When the gas-phase ligand exchange Pt(CH3)3Cp + SiH3N(CH3)2 → Pt(N(CH3)2)(CH3)2Cp + SiH3CH3 is calculated with transition-state theory with Eckart tunneling on PW6B95-D3(BJ)//ωB97X-D3(BJ) (remark: not checked against measurements), the base-10 logarithm of the limiting high-pressure rate constant k∞ in cm³ molecule⁻¹ s⁻¹ at 100 °C is -42.9, the base-10 logarithm of the limiting high-pressure rate constant k∞ in cm³ molecule⁻¹ s⁻¹ at 200 °C is -37.5, the base-10 logarithm of the limiting high-pressure rate constant k∞ in cm³ molecule⁻¹ s⁻¹ at 300 °C is -33.9 and the base-10 logarithm of the limiting high-pressure rate constant k∞ in cm³ molecule⁻¹ s⁻¹ at 400 °C is -31.3.
When the gas-phase protolysis Ru(MeCp)2 + HI → Ru(MeCp)I + MeCpH (MeCpH: 1-methylcyclopentadiene) is calculated with transition-state theory with Eckart tunneling on PW6B95-D3(BJ)//ωB97X-D3(BJ) (remark: the same calculation in ωB97M-V missed its lab check on rates), the base-10 logarithm of the limiting high-pressure rate constant k∞ in cm³ molecule⁻¹ s⁻¹ at 100 °C is -29.4, the base-10 logarithm of the limiting high-pressure rate constant k∞ in cm³ molecule⁻¹ s⁻¹ at 200 °C is -24.8, the base-10 logarithm of the limiting high-pressure rate constant k∞ in cm³ molecule⁻¹ s⁻¹ at 300 °C is -22.6 and the base-10 logarithm of the limiting high-pressure rate constant k∞ in cm³ molecule⁻¹ s⁻¹ at 400 °C is -21.2.
When the gas-phase protolysis IrHF5 + H2 → IrH2F4 + HF is calculated with transition-state theory with Eckart tunneling on r2SCAN-D4//ωB97X-D3(BJ) (remark: the same calculation in ωB97M-V missed its lab check on rates; one step's saddle wasn't found in DFT; needs a change of spin, so may be far slower; a far lower saddle may exist; a path in another spin may be far faster; strong spin-orbit coupling is left out), the base-10 logarithm of the bimolecular rate constant (cm³ molecule⁻¹ s⁻¹) on the doublet potential energy surface at 100 °C in the high-pressure limit is -34.8, the base-10 logarithm of the bimolecular rate constant (cm³ molecule⁻¹ s⁻¹) on the doublet potential energy surface at 200 °C in the high-pressure limit is -30.2, the base-10 logarithm of the bimolecular rate constant (cm³ molecule⁻¹ s⁻¹) on the doublet potential energy surface at 300 °C in the high-pressure limit is -26.9 and the base-10 logarithm of the bimolecular rate constant (cm³ molecule⁻¹ s⁻¹) on the doublet potential energy surface at 400 °C in the high-pressure limit is -24.6.
When the gas-phase oxidative addition WCp2 + SiH4 → WH(SiH3)Cp2 is calculated with transition-state theory with Eckart tunneling on PBE0-D3(BJ)//ωB97X-D3(BJ) (remark: the same calculation in ωB97M-V missed its lab check on rates; spin-contaminated; needs a change of spin, so may be far slower; another path, which needs no crossing of spins, may set the rate; may be far slower at low pressure; strong spin-orbit coupling is left out), the log10 k (k in cm³ molecule⁻¹ s⁻¹, 100 °C, singlet path, high-pressure limit) is -16.3, the log10 k (k in cm³ molecule⁻¹ s⁻¹, 200 °C, singlet path, high-pressure limit) is -15.5, the log10 k (k in cm³ molecule⁻¹ s⁻¹, 300 °C, singlet path, high-pressure limit) is -14.9 and the log10 k (k in cm³ molecule⁻¹ s⁻¹, 400 °C, singlet path, high-pressure limit) is -14.5.
We ran transition-state theory with Eckart tunneling on PBE0-D3(BJ)//ωB97X-D3(BJ) on the gas-phase protolysis PtH2(MeCp)(CH3) + H2 → PtH3(MeCp) + CH4 (remark: the same calculation in ωB97M-V missed its lab check on rates; part of the path wasn't followed, so the barrier may be higher) and found that its base-10 logarithm of the limiting high-pressure rate constant k∞ in cm³ molecule⁻¹ s⁻¹ at 100 °C is -35.6, its base-10 logarithm of the limiting high-pressure rate constant k∞ in cm³ molecule⁻¹ s⁻¹ at 200 °C is -30.5, its base-10 logarithm of the limiting high-pressure rate constant k∞ in cm³ molecule⁻¹ s⁻¹ at 300 °C is -27.2 and its base-10 logarithm of the limiting high-pressure rate constant k∞ in cm³ molecule⁻¹ s⁻¹ at 400 °C is -24.9.
We ran transition-state theory with Eckart tunneling on ωB97M-V//ωB97X-D3(BJ) on the vapor-phase exchange reaction [Sn(N(CH3)2)4] + Al(CH3)3 → [Sn(N(CH3)2)3(CH3)] + [Al(N(CH3)2)(CH3)2] (remark: not checked against measurements; overstated, as the saddle lies below the reactants) and found that its base-10 logarithm of the limiting high-pressure rate constant k∞ in cm³ molecule⁻¹ s⁻¹ at 100 °C is -9.6, its base-10 logarithm of the limiting high-pressure rate constant k∞ in cm³ molecule⁻¹ s⁻¹ at 200 °C is -10.3, its base-10 logarithm of the limiting high-pressure rate constant k∞ in cm³ molecule⁻¹ s⁻¹ at 300 °C is -11.1 and its base-10 logarithm of the limiting high-pressure rate constant k∞ in cm³ molecule⁻¹ s⁻¹ at 400 °C is -11.7.
When the gas-phase conversion of RuO(OH)F3 to RuO(OH)2F2 via protonolysis by H2O with release of HF is calculated with transition-state theory with Eckart tunneling on PW6B95-D3(BJ)//ωB97X-D3(BJ) (remark: the same calculation in ωB97M-V missed its lab check on rates), the base-10 logarithm of the limiting high-pressure rate constant k∞ in cm³ molecule⁻¹ s⁻¹ at 100 °C is -16.3, the base-10 logarithm of the limiting high-pressure rate constant k∞ in cm³ molecule⁻¹ s⁻¹ at 200 °C is -15.9, the base-10 logarithm of the limiting high-pressure rate constant k∞ in cm³ molecule⁻¹ s⁻¹ at 300 °C is -15.6 and the base-10 logarithm of the limiting high-pressure rate constant k∞ in cm³ molecule⁻¹ s⁻¹ at 400 °C is -15.3.
We ran transition-state theory with Eckart tunneling on r2SCAN-D4//ωB97X-D3(BJ) on the gas-phase conversion of RhCl3 to Rh(PH2)Cl2 via protonolysis by PH3 with release of HCl (remark: the same calculation in ωB97M-V missed its lab check on rates; in ωB97M-V at 300 °C it's limited by collisions, so only an upper bound; a ground state's spin is unsure; needs a change of spin, so may be far slower; overstated, as the saddle lies below the reactants) and found that its log10 k (k in cm³ molecule⁻¹ s⁻¹, 100 °C, singlet path, high-pressure limit) is -9.4, its log10 k (k in cm³ molecule⁻¹ s⁻¹, 200 °C, singlet path, high-pressure limit) is -9.3, its log10 k (k in cm³ molecule⁻¹ s⁻¹, 300 °C, singlet path, high-pressure limit) is -9.3 and its log10 k (k in cm³ molecule⁻¹ s⁻¹, 400 °C, singlet path, high-pressure limit) is -9.3.
We ran transition-state theory with Eckart tunneling on ωB97M-V//ωB97X-D3(BJ) on the gas-phase abstraction Co(EtCp)2 + CH3 → Co(cyclo[C(CH2CH2)CHCHCHCH])(EtCp) + CH4 (remark: not checked against measurements) and found that its base-10 logarithm of the limiting high-pressure rate constant k∞ in cm³ molecule⁻¹ s⁻¹ at 100 °C is -19.8, its base-10 logarithm of the limiting high-pressure rate constant k∞ in cm³ molecule⁻¹ s⁻¹ at 200 °C is -18.6, its base-10 logarithm of the limiting high-pressure rate constant k∞ in cm³ molecule⁻¹ s⁻¹ at 300 °C is -17.7 and its base-10 logarithm of the limiting high-pressure rate constant k∞ in cm³ molecule⁻¹ s⁻¹ at 400 °C is -17.1.
We ran transition-state theory with Eckart tunneling on r2SCAN-D4//ωB97X-D3(BJ) on the gas-phase abstraction Al(CH3CH(CH3)O)(CH3)2 + Cl → Al(CH3CH(CH3)O)(CH2)(CH3) + HCl (remark: overstated, as the saddle lies below the reactants; the pair may be trapped as a complex) and found that its base-10 logarithm of the limiting high-pressure rate constant k∞ in cm³ molecule⁻¹ s⁻¹ at 100 °C is -9.4, its base-10 logarithm of the limiting high-pressure rate constant k∞ in cm³ molecule⁻¹ s⁻¹ at 200 °C is -9.3, its base-10 logarithm of the limiting high-pressure rate constant k∞ in cm³ molecule⁻¹ s⁻¹ at 300 °C is -9.3 and its base-10 logarithm of the limiting high-pressure rate constant k∞ in cm³ molecule⁻¹ s⁻¹ at 400 °C is -9.3.
When the gas-phase ligand exchange VCl4 + SiH(CH3)3 → VHCl3 + SiCl(CH3)3 is calculated with transition-state theory with Eckart tunneling on r2SCAN-D4//ωB97X-D3(BJ) (remark: not checked against measurements), the base-10 logarithm of the limiting high-pressure rate constant k∞ in cm³ molecule⁻¹ s⁻¹ at 100 °C is -25.4, the base-10 logarithm of the limiting high-pressure rate constant k∞ in cm³ molecule⁻¹ s⁻¹ at 200 °C is -23.1, the base-10 logarithm of the limiting high-pressure rate constant k∞ in cm³ molecule⁻¹ s⁻¹ at 300 °C is -21.5 and the base-10 logarithm of the limiting high-pressure rate constant k∞ in cm³ molecule⁻¹ s⁻¹ at 400 °C is -20.4.
When the gas-phase protolysis of cobalt acetylacetonate, Co(acac)2, by HI to give Co(acac)I + Hacac (enol) (Hacac: acetylacetone (enol), acac: acetylacetonate) is calculated with transition-state theory with Eckart tunneling on PW6B95-D3(BJ)//ωB97X-D3(BJ) (remark: the same calculation in ωB97M-V missed its lab check on rates; overstated, as the saddle lies below the reactants), the base-10 logarithm of the limiting high-pressure rate constant k∞ in cm³ molecule⁻¹ s⁻¹ at 100 °C is -13.3, the base-10 logarithm of the limiting high-pressure rate constant k∞ in cm³ molecule⁻¹ s⁻¹ at 200 °C is -13.3, the base-10 logarithm of the limiting high-pressure rate constant k∞ in cm³ molecule⁻¹ s⁻¹ at 300 °C is -13.3 and the base-10 logarithm of the limiting high-pressure rate constant k∞ in cm³ molecule⁻¹ s⁻¹ at 400 °C is -13.3.
We ran transition-state theory with Eckart tunneling on PW6B95-D3(BJ)//ωB97X-D3(BJ) on the gas-phase abstraction RhH(CO)4 + F → Rh(CO)4 + HF (remark: not checked against measurements; in ωB97M-V at 300 °C it's limited by collisions, so only an upper bound; overstated, as the saddle lies below the reactants) and found that its base-10 logarithm of the limiting high-pressure rate constant k∞ in cm³ molecule⁻¹ s⁻¹ at 100 °C is -9.3, its base-10 logarithm of the limiting high-pressure rate constant k∞ in cm³ molecule⁻¹ s⁻¹ at 200 °C is -9.2, its base-10 logarithm of the limiting high-pressure rate constant k∞ in cm³ molecule⁻¹ s⁻¹ at 300 °C is -9.2 and its base-10 logarithm of the limiting high-pressure rate constant k∞ in cm³ molecule⁻¹ s⁻¹ at 400 °C is -9.1.
When the gas-phase protolysis Mo(N(CH3)2)4 + (CH3)2NNH2 → Mo(CH3N(CH3)NH)(N(CH3)2)3 + HN(CH3)2 is calculated with transition-state theory with Eckart tunneling on PW6B95-D3(BJ)//ωB97X-D3(BJ) (remark: the same calculation in ωB97M-V missed its lab check on rates; part of the path wasn't followed, so the barrier may be higher), the base-10 logarithm of the limiting high-pressure rate constant k∞ in cm³ molecule⁻¹ s⁻¹ at 100 °C is -24.9, the base-10 logarithm of the limiting high-pressure rate constant k∞ in cm³ molecule⁻¹ s⁻¹ at 200 °C is -23.1, the base-10 logarithm of the limiting high-pressure rate constant k∞ in cm³ molecule⁻¹ s⁻¹ at 300 °C is -21.8 and the base-10 logarithm of the limiting high-pressure rate constant k∞ in cm³ molecule⁻¹ s⁻¹ at 400 °C is -20.9.
When the gas-phase protolysis GeCl4 + (CH3)2NNH2 → GeCl3NHN(CH3)2 + HCl is calculated with transition-state theory with Eckart tunneling on CCSD(T)//ωB97X-D3(BJ) (remark: the same calculation in ωB97M-V missed its lab check on rates; its basis overbinds saddles with such heavy atoms, so the barrier is probably too low), the base-10 logarithm of the limiting high-pressure rate constant k∞ in cm³ molecule⁻¹ s⁻¹ at 100 °C is -23.3, the base-10 logarithm of the limiting high-pressure rate constant k∞ in cm³ molecule⁻¹ s⁻¹ at 200 °C is -21.6, the base-10 logarithm of the limiting high-pressure rate constant k∞ in cm³ molecule⁻¹ s⁻¹ at 300 °C is -20.4 and the base-10 logarithm of the limiting high-pressure rate constant k∞ in cm³ molecule⁻¹ s⁻¹ at 400 °C is -19.6.
We ran transition-state theory with Eckart tunneling on ωB97M-V//ωB97X-D3(BJ) on the vapor-phase oxidative addition (OA) step Ru(CH2CHCH2)2 + NH3 → RuH(CH2CHCH2)2(NH2) (remark: this method missed its lab check on rates; may be far slower at low pressure) and found that its base-10 logarithm of the limiting high-pressure rate constant k∞ in cm³ molecule⁻¹ s⁻¹ at 100 °C is -17.3, its base-10 logarithm of the limiting high-pressure rate constant k∞ in cm³ molecule⁻¹ s⁻¹ at 200 °C is -16.7, its base-10 logarithm of the limiting high-pressure rate constant k∞ in cm³ molecule⁻¹ s⁻¹ at 300 °C is -16.2 and its base-10 logarithm of the limiting high-pressure rate constant k∞ in cm³ molecule⁻¹ s⁻¹ at 400 °C is -15.8.
We ran transition-state theory with Eckart tunneling on ωB97M-V//ωB97X-D3(BJ) on the gas-phase abstraction Ru(cymene)(chd) + CH3 → Ru(cyclo[C(CH(CH3)2)CHCHC(CH2)CHCH])(chd) + CH4 (chd: 1,3-cyclohexadiene, cymene: p-cymene) (remark: not checked against measurements) and found that its base-10 logarithm of the limiting high-pressure rate constant k∞ in cm³ molecule⁻¹ s⁻¹ at 100 °C is -19.2, its base-10 logarithm of the limiting high-pressure rate constant k∞ in cm³ molecule⁻¹ s⁻¹ at 200 °C is -18.3, its base-10 logarithm of the limiting high-pressure rate constant k∞ in cm³ molecule⁻¹ s⁻¹ at 300 °C is -17.5 and its base-10 logarithm of the limiting high-pressure rate constant k∞ in cm³ molecule⁻¹ s⁻¹ at 400 °C is -16.9.
When the gas-phase protolysis Pt(CH3)(cod)F + HF → Pt(cod)F2 + CH4 (cod: 1,5-cyclooctadiene) is calculated with transition-state theory with Eckart tunneling on r2SCAN-D4//ωB97X-D3(BJ) (remark: the same calculation in ωB97M-V missed its lab check on rates), the base-10 logarithm of the limiting high-pressure rate constant k∞ in cm³ molecule⁻¹ s⁻¹ at 100 °C is -27.6, the base-10 logarithm of the limiting high-pressure rate constant k∞ in cm³ molecule⁻¹ s⁻¹ at 200 °C is -24.7, the base-10 logarithm of the limiting high-pressure rate constant k∞ in cm³ molecule⁻¹ s⁻¹ at 300 °C is -22.8 and the base-10 logarithm of the limiting high-pressure rate constant k∞ in cm³ molecule⁻¹ s⁻¹ at 400 °C is -21.4.
When the gas-phase formation of GeH3Cl and BHCl2 from GeH4 and BCl3 via ligand exchange is calculated with transition-state theory with Eckart tunneling on PBE0-D3(BJ)//ωB97X-D3(BJ) (remark: not checked against measurements), the base-10 logarithm of the limiting high-pressure rate constant k∞ in cm³ molecule⁻¹ s⁻¹ at 100 °C is -26.3, the base-10 logarithm of the limiting high-pressure rate constant k∞ in cm³ molecule⁻¹ s⁻¹ at 200 °C is -23.4, the base-10 logarithm of the limiting high-pressure rate constant k∞ in cm³ molecule⁻¹ s⁻¹ at 300 °C is -21.5 and the base-10 logarithm of the limiting high-pressure rate constant k∞ in cm³ molecule⁻¹ s⁻¹ at 400 °C is -20.1.
We ran transition-state theory with Eckart tunneling on r2SCAN-D4//ωB97X-D3(BJ) on the gas-phase abstraction W((CH3)3CN)2(N(CH3)2)2 + CH3 → W(CH3C(CH2)(CH3)N)((CH3)3CN)(N(CH3)2)2 + CH4 (remark: not checked against measurements) and found that its base-10 logarithm of the limiting high-pressure rate constant k∞ in cm³ molecule⁻¹ s⁻¹ at 100 °C is -17.7, its base-10 logarithm of the limiting high-pressure rate constant k∞ in cm³ molecule⁻¹ s⁻¹ at 200 °C is -16.9, its base-10 logarithm of the limiting high-pressure rate constant k∞ in cm³ molecule⁻¹ s⁻¹ at 300 °C is -16.3 and its base-10 logarithm of the limiting high-pressure rate constant k∞ in cm³ molecule⁻¹ s⁻¹ at 400 °C is -15.9.
We ran transition-state theory with Eckart tunneling on PBE0-D3(BJ)//ωB97X-D3(BJ) on the gas-phase conversion of MoF6 to Mo(CH3CH2O)F5 via protonolysis by CH3CH2OH with release of HF (remark: the same calculation in ωB97M-V missed its lab check on rates) and found that its base-10 logarithm of the limiting high-pressure rate constant k∞ in cm³ molecule⁻¹ s⁻¹ at 100 °C is -20.5, its base-10 logarithm of the limiting high-pressure rate constant k∞ in cm³ molecule⁻¹ s⁻¹ at 200 °C is -19.3, its base-10 logarithm of the limiting high-pressure rate constant k∞ in cm³ molecule⁻¹ s⁻¹ at 300 °C is -18.5 and its base-10 logarithm of the limiting high-pressure rate constant k∞ in cm³ molecule⁻¹ s⁻¹ at 400 °C is -17.9.
When the gas-phase protolysis MoHCp(CO)3 + HI → MoHI(CO)3 + CpH is calculated with transition-state theory with Eckart tunneling on ωB97M-V//ωB97X-D3(BJ) (remark: this method missed its lab check on rates), the base-10 logarithm of the limiting high-pressure rate constant k∞ in cm³ molecule⁻¹ s⁻¹ at 100 °C is -32.9, the base-10 logarithm of the limiting high-pressure rate constant k∞ in cm³ molecule⁻¹ s⁻¹ at 200 °C is -28.8, the base-10 logarithm of the limiting high-pressure rate constant k∞ in cm³ molecule⁻¹ s⁻¹ at 300 °C is -26.1 and the base-10 logarithm of the limiting high-pressure rate constant k∞ in cm³ molecule⁻¹ s⁻¹ at 400 °C is -24.2.
When the gas-phase formation of ZrF3I and SiH2FI from ZrF4 and SiH2I2 via ligand exchange is calculated with transition-state theory with Eckart tunneling on r2SCAN-D4//ωB97X-D3(BJ) (remark: not checked against measurements), the base-10 logarithm of the limiting high-pressure rate constant k∞ in cm³ molecule⁻¹ s⁻¹ at 100 °C is -19.7, the base-10 logarithm of the limiting high-pressure rate constant k∞ in cm³ molecule⁻¹ s⁻¹ at 200 °C is -18.6, the base-10 logarithm of the limiting high-pressure rate constant k∞ in cm³ molecule⁻¹ s⁻¹ at 300 °C is -17.9 and the base-10 logarithm of the limiting high-pressure rate constant k∞ in cm³ molecule⁻¹ s⁻¹ at 400 °C is -17.3.
When the gas-phase conversion of AlFI2 to AlI3 via protonolysis by HI with release of HF is calculated with transition-state theory with Eckart tunneling on PW6B95-D3(BJ)//ωB97X-D3(BJ) (remark: the same calculation in ωB97M-V missed its lab check on rates), the base-10 logarithm of the limiting high-pressure rate constant k∞ in cm³ molecule⁻¹ s⁻¹ at 100 °C is -14.7, the base-10 logarithm of the limiting high-pressure rate constant k∞ in cm³ molecule⁻¹ s⁻¹ at 200 °C is -14.3, the base-10 logarithm of the limiting high-pressure rate constant k∞ in cm³ molecule⁻¹ s⁻¹ at 300 °C is -14.1 and the base-10 logarithm of the limiting high-pressure rate constant k∞ in cm³ molecule⁻¹ s⁻¹ at 400 °C is -14.0.
We ran transition-state theory with Eckart tunneling on r2SCAN-D4//ωB97X-D3(BJ) on the gas-phase conversion of BBr3 to BBr2OC(CH3)(O) via protonolysis by CH3C(O)OH with release of HBr (remark: the same calculation in ωB97M-V missed its lab check on rates; overstated, as the saddle lies below the reactants) and found that its base-10 logarithm of the limiting high-pressure rate constant k∞ in cm³ molecule⁻¹ s⁻¹ at 100 °C is -10.3, its base-10 logarithm of the limiting high-pressure rate constant k∞ in cm³ molecule⁻¹ s⁻¹ at 200 °C is -11.2, its base-10 logarithm of the limiting high-pressure rate constant k∞ in cm³ molecule⁻¹ s⁻¹ at 300 °C is -11.8 and its base-10 logarithm of the limiting high-pressure rate constant k∞ in cm³ molecule⁻¹ s⁻¹ at 400 °C is -12.2.
We ran transition-state theory with Eckart tunneling on PW6B95-D3(BJ)//ωB97X-D3(BJ) on the gas-phase protolysis SiH3N(CH3)2 + CH3C(O)OH → SiH3OC(CH3)(O) + HN(CH3)2 (remark: the same calculation in ωB97M-V missed its lab check on rates; overstated, as the saddle lies below the reactants) and found that its base-10 logarithm of the limiting high-pressure rate constant k∞ in cm³ molecule⁻¹ s⁻¹ at 100 °C is -13.2, its base-10 logarithm of the limiting high-pressure rate constant k∞ in cm³ molecule⁻¹ s⁻¹ at 200 °C is -13.7, its base-10 logarithm of the limiting high-pressure rate constant k∞ in cm³ molecule⁻¹ s⁻¹ at 300 °C is -14.0 and its base-10 logarithm of the limiting high-pressure rate constant k∞ in cm³ molecule⁻¹ s⁻¹ at 400 °C is -14.1.
When the protolytic cleavage of a ligand from RhCl3 by CH3C(O)OH yielding Rh(CH3C(O)O)Cl2 and HCl in the gas phase is calculated with transition-state theory with Eckart tunneling on r2SCAN-D4//ωB97X-D3(BJ) (remark: the same calculation in ωB97M-V missed its lab check on rates; a ground state's spin is unsure; needs a change of spin, so may be far slower; overstated, as the saddle lies below the reactants), the log10 k (k in cm³ molecule⁻¹ s⁻¹, 100 °C, singlet path, high-pressure limit) is -9.6, the log10 k (k in cm³ molecule⁻¹ s⁻¹, 200 °C, singlet path, high-pressure limit) is -10.3, the log10 k (k in cm³ molecule⁻¹ s⁻¹, 300 °C, singlet path, high-pressure limit) is -11.1 and the log10 k (k in cm³ molecule⁻¹ s⁻¹, 400 °C, singlet path, high-pressure limit) is -11.6.
We ran transition-state theory with Eckart tunneling on r2SCAN-D4//ωB97X-D3(BJ) on the gas-phase conversion of NbCl2F3 to NbCl3F2 via protonolysis by HCl with release of HF (remark: the same calculation in ωB97M-V missed its lab check on rates) and found that its base-10 logarithm of the limiting high-pressure rate constant k∞ in cm³ molecule⁻¹ s⁻¹ at 100 °C is -16.0, its base-10 logarithm of the limiting high-pressure rate constant k∞ in cm³ molecule⁻¹ s⁻¹ at 200 °C is -15.4, its base-10 logarithm of the limiting high-pressure rate constant k∞ in cm³ molecule⁻¹ s⁻¹ at 300 °C is -15.1 and its base-10 logarithm of the limiting high-pressure rate constant k∞ in cm³ molecule⁻¹ s⁻¹ at 400 °C is -14.8.
We ran transition-state theory with Eckart tunneling on r2SCAN-D4//ωB97X-D3(BJ) on the gas-phase conversion of MoO(OH)2Cl2 to MoO(OH)3Cl via protonolysis by H2O with release of HCl (remark: the same calculation in ωB97M-V missed its lab check on rates) and found that its base-10 logarithm of the limiting high-pressure rate constant k∞ in cm³ molecule⁻¹ s⁻¹ at 100 °C is -13.6, its base-10 logarithm of the limiting high-pressure rate constant k∞ in cm³ molecule⁻¹ s⁻¹ at 200 °C is -13.6, its base-10 logarithm of the limiting high-pressure rate constant k∞ in cm³ molecule⁻¹ s⁻¹ at 300 °C is -13.6 and its base-10 logarithm of the limiting high-pressure rate constant k∞ in cm³ molecule⁻¹ s⁻¹ at 400 °C is -13.6.
When the gas-phase formation of HfH2Cl2 and SiH3Cl from HfHCl3 and SiH4 via ligand exchange is calculated with transition-state theory with Eckart tunneling on r2SCAN-D4//ωB97X-D3(BJ) (remark: not checked against measurements), the base-10 logarithm of the limiting high-pressure rate constant k∞ in cm³ molecule⁻¹ s⁻¹ at 100 °C is -27.8, the base-10 logarithm of the limiting high-pressure rate constant k∞ in cm³ molecule⁻¹ s⁻¹ at 200 °C is -24.8, the base-10 logarithm of the limiting high-pressure rate constant k∞ in cm³ molecule⁻¹ s⁻¹ at 300 °C is -22.8 and the base-10 logarithm of the limiting high-pressure rate constant k∞ in cm³ molecule⁻¹ s⁻¹ at 400 °C is -21.4.
We ran transition-state theory with Eckart tunneling on PBE0-D3(BJ)//ωB97X-D3(BJ) on the gas-phase insertion SiBr4 + SiF2 → SiBr3SiBrF2 (remark: the same calculation in ωB97M-V missed its lab check on rates; may be far slower at low pressure) and found that its base-10 logarithm of the limiting high-pressure rate constant k∞ in cm³ molecule⁻¹ s⁻¹ at 100 °C is -20.3, its base-10 logarithm of the limiting high-pressure rate constant k∞ in cm³ molecule⁻¹ s⁻¹ at 200 °C is -19.0, its base-10 logarithm of the limiting high-pressure rate constant k∞ in cm³ molecule⁻¹ s⁻¹ at 300 °C is -18.2 and its base-10 logarithm of the limiting high-pressure rate constant k∞ in cm³ molecule⁻¹ s⁻¹ at 400 °C is -17.6.
When the vapor-phase oxidative addition (OA) step Pt(CH3)2 + SiHCl3 → PtH(SiCl3)(CH3)2 is calculated with transition-state theory with Eckart tunneling on PW6B95-D3(BJ)//ωB97X-D3(BJ) (remark: the same calculation in ωB97M-V missed its lab check on rates; in ωB97M-V at 300 °C it's limited by collisions, so only an upper bound; overstated, as the saddle lies below the reactants; may be far slower at low pressure), the base-10 logarithm of the limiting high-pressure rate constant k∞ in cm³ molecule⁻¹ s⁻¹ at 100 °C is -9.6, the base-10 logarithm of the limiting high-pressure rate constant k∞ in cm³ molecule⁻¹ s⁻¹ at 200 °C is -9.6, the base-10 logarithm of the limiting high-pressure rate constant k∞ in cm³ molecule⁻¹ s⁻¹ at 300 °C is -9.5 and the base-10 logarithm of the limiting high-pressure rate constant k∞ in cm³ molecule⁻¹ s⁻¹ at 400 °C is -9.5.